Calculated properties

Al2O3 on SiO2 (both amorphous), Si atom (bonded to 4 O at 1.60 to 1.64 Å; 3.1 Å from the defect's centre; 4.9 Å into the amorphous SiO2 from the interface) at an O vacancy (charge +2; 3.1 Å into the amorphous SiO2 from the interface) in a stack by PBEsol ΔSCF on HSE06 geometries (remark: atoms' shifts narrowly missed their lab check; one small model of the interface; atoms move off their sites; the frozen core made Si's shifts 12% too large in test molecules) → final-state (screening) part of the Si 2p shift (relative to the mean line inside the amorphous SiO2 without the defect) -0.08 eV